DFT results

[vdW-DF-C09] trigonal Hg2SeTe in P3m1, trigonal: atomic volume = 31.1 A^3/atom
[PBE] trigonal MnAs2O6 in P-31m, trigonal: atomic volume = 10.9 A^3/atom